Simulation summary

According to r2SCAN, C substituting for As (site 2 of 3) in InAl5As6 (P-4m2) (1 in 12) has a lattice constant a of 4.005 Å, a lattice constant c of 16.84 Å, a mean distance from the doped site to its 4 nearest neighbours of 2.005 Å and a change in volume per atom of -5.089 %.